First-principles data

Sb₂Se (space group No. 164); HSE06 with spin-orbit coupling; signed inversion gap at the HSE06 level (positive if normal, negative if inverted) -1.08 eV